[r2SCAN+rVV10] alpha-cristobalite SiO2 (101) surface carrying 4.9 × 10¹⁴ single silanols/cm², loss peak (mostly the umbrella of CH3 bonded to Si) in the infrared difference spectrum (after less before, reacting groups only, field normal to the surface, 20 cm-1 line width) of the step O-SiMe3* + Al2Me6 → O-Al2Me5* + SiMe4 (earlier: SiMe3(NMe2) binds at O-H and loses NMe2 as HNMe2), supercell cross-section 1.6 nm² (remark: not checked against measurements; the product may have lower forms): infrared (IR) absorption intensity lost per simulation cell, as for one line of the same height = 17 km/mol